{"compound": "W (wolfram)", "space_group": "Im-3m", "system": "Sc diffusion via vacancies, replacing tungsten, with a tungsten-site vacancy as its partner", "method": "r²SCAN", "Q_Bader(Sc), lowest-energy state [e]": 1.44, "Sc magnetic moment in the lowest-energy configuration [Bohr magnetons]": 0, "relaxation volume Ω_rel of the lowest-energy state [Å³]": -1.9, "shortest Sc-W distance in the lowest-energy state [Å]": 2.76}
{"compound": "4H-carborundum", "space_group": "P6₃mc", "system": "pair made of Sc replacing Si and Be replacing Si, 4H polytype, charge -1, on the Si site with 4 C at 1.88 to 1.89 Å, atom: Sc with 5 C at 2.10 to 2.91 Å, part of the defect", "method": "r²SCAN", "remark": "HSE06 may give another structure", "QTAIM atomic charge of Sc in the ground state [e]": 1.72}
{"compound": "NiAl", "space_group": "Pm-3m", "system": "Sc on Ni's site", "method": "r²SCAN", "Sc Bader charge [e]": 1.27, "local magnetic moment on Sc [Bohr magnetons]": 0, "trace of the relaxation volume tensor [Å³]": 14.2, "closest Sc-Al contact [Å]": 2.66, "closest Sc-Ni contact [Å]": 2.81}
{"compound": "cubic scandium(III) oxide", "system": "pair made of Mg replacing Sc and Mg replacing Sc, charge 0, Sc position with CN 6 and d(Sc–O) = 2.08–2.16 Å, plus Sc position with CN 6 and d(Sc–O) = 2.12 Å", "method": "r²SCAN", "Bader charge of one Sc atom 3.6 Å from the defect center [e]": 2.08, "q_Bader(O) averaged over 2 atoms 3.7 Å from the defect center [e]": -1.42, "Bader charge of one O atom 3.9 Å from the defect center [e]": -1.41, "Bader charge of one Sc atom 4.3 Å from the defect center [e]": 2.07, "Bader charge of one Sc atom 4.5 Å from the defect center [e]": 2.07}
{"compound": "TaC (tantalum(IV) carbide)", "space_group": "Fm-3m", "system": "Sc diffusion via vacancies, replacing tantalum, with a tantalum-site vacancy as its partner", "method": "r²SCAN", "Q_Bader(Sc), lowest-energy state [e]": 1.70, "Sc magnetic moment in the lowest-energy configuration [Bohr magnetons]": 0, "relaxation volume Ω_rel of the lowest-energy state [Å³]": -0.9, "shortest Sc-C distance in the lowest-energy state [Å]": 2.26}